Calculations on MnNiAs2 (P-3m1) with PBE (remark: not the ground state) yield a magnetic moment per atom of 0.58 Bohr magnetons per atom.

With MACE-MPA-0 (machine-learned potential), we obtain for RuNiAl2 (P4/mmm) a lowest zone-centre optic mode frequency (negative when imaginary) of 151.0 cm⁻¹.

In experiments on unstrained AlLaO3 (rhombohedral), the static permittivity is 24 (microwave frequencies). Calculations on AlLaO₃ (I4/mcm, tetragonal) (+3% (001) biaxial strain) with PBE yield an ε(0) of 41.8.

Calculations on SiO2 (Pna21) with vdW-DF2 (remark: doubtful) yield a directional harmonic mean hole mass ⟨1/mh*⟩⁻¹ of 2.886 m_0.

Calculations on an ultrathin sheet of Bi₆SSe₄Te₄ with PBEsol yield an electron effective mass of 0.10 m_0.

Calculations on C₂HfTa (P4/mmm, tetragonal) with PBE yield a lowest zone-centre optic mode frequency (negative when imaginary) of 157.7 cm⁻¹.

With PBE, we obtain for AgLi6BiO6 (R-3m) an electron effective mass of 0.33 m_0.

With PBEsol, we obtain for AlGaInN₃ (C2/m, monoclinic) a ρ of 6.937 g cm⁻³, a mean nearest-neighbor separation of 2.106 Å, a cell length a of 15.94 Å, a unit-cell parameter b of 3.047 Å, a unit-cell edge length c of 5.301 Å and a β angle of the conventional unit cell of 109.4 degrees.